Computed values

1. amorphous InGaZnO4 of low density (4.75 g/cm³), O atom (bonded to 1 In, 1 Ga and 1 Zn; to 2 In, 1 Ga and 1 Zn without the defect; 2.35 Å from the defect) at an O vacancy holding one H (charge +1; as H on metal; the missing O was bonded to 1 In, 1 Ga and 2 Zn; nearest metals Zn at 1.7 Å, Zn at 1.9 Å, Ga at 2.2 Å, In at 2.5 Å and Zn at 3.1 Å): HSE06 on r²SCAN geometries (remark: such values missed their lab check; a learned potential made the glass) ¹⁷O quadrupolar coupling constant C_Q 4.87 MHz